* hexagonal N2 Sc1 Ti3 in P63/mmc, no. 194, (10-11)-oriented surface: r²SCAN surface energy γ 1.98 J/m2
* Al4SnSb2Te in P-42m, (101) surface: r²SCAN surface energy γ 0.65 J/m2
* monoclinic Ni1 Rb2 Te2 in C2/m, no. 12, (12-1)-oriented surface, spin-unpolarized: r2SCAN+rVV10 surface energy γ 0.39 J/m2
* hexagonal Ag1 As1 O4 Zn1 in P63, no. 173, (10-10)-oriented surface: r²SCAN surface energy γ 0.67 J/m2
* tetragonal Cu5 Pd1 Se4 in P-4, no. 81, (001)-oriented surface: r²SCAN surface energy γ 0.42 J/m2
* cubic Ca1 In1 N2 Ni6 in Fm-3m, no. 225, (111)-oriented surface, spin-unpolarized: r²SCAN surface energy γ 1.09 J/m2
* monoclinic ordered Mg0.75Zn1.25HfO4 in P2, no. 3, (110)-oriented surface: r²SCAN surface energy γ 1.27 J/m2
* monoclinic B4 O8 U1 in C2/c, no. 15, (20-1)-oriented surface: r²SCAN surface energy γ 1.00 J/m2
* orthorhombic Bi1 Ga1 S3 in Ama2, no. 40, (010)-oriented surface: r2SCAN+rVV10 surface energy γ 0.11 J/m2
* rhombohedral H1 Mo1 N3 Si1 in R3m, no. 160, (11-20)-oriented surface: r2SCAN+D4 surface energy γ 3.11 J/m2
* Co3Si in Pmmm, (010) surface: r²SCAN surface energy γ 2.52 J/m2
* triclinic As1 Br3 Cl1 S4 Sb3 in P1, no. 1, (10-1)-oriented surface: r2SCAN+rVV10 surface energy γ 0.19 J/m2
* cubic Br3 La3 N1 in I4132, no. 214, (100)-oriented surface: r2SCAN+rVV10 surface energy γ 0.54 J/m2
* Hf2BN in R-3m, (0001) surface: r²SCAN surface energy γ 2.64 J/m2
* cubic Cu3 La1 Ni4 O12 in Im-3, no. 204, (100)-oriented surface: r²SCAN surface energy γ 1.49 J/m2
* tetragonal Sr1 Zn11 in I41/amd, no. 141, (301)-oriented surface: r²SCAN surface energy γ 1.16 J/m2